{"formula": "MgAg2TeSe4", "sg": "Imma", "case": "Li dopant on a Mg site (Li(Mg)), 1 in 4", "xc": "SevenNet-l3i5 (machine-learned potential)", "substitution energy E_sub [eV]": 0.62}